Simulation summary

| formula | symmetry | functional | remark | net moment [μB/atom] |
|---|---|---|---|---|
| CuFeRu<sub>2</sub>O<sub>6</sub> | C2/m, monoclinic | r2SCAN+U | the magnetic order is undecided | 0.0 |
| CsBI4 | Pnma | DFT-r2SCAN | - | 0.0 |
| In<sub>2</sub>MoO<sub>3</sub> | P-1, triclinic | DFT-r2SCAN | the magnetic order is undecided | 0.0 |
| NiSi2S5 | Pmma | r2SCAN+rVV10 | - | 0.0 |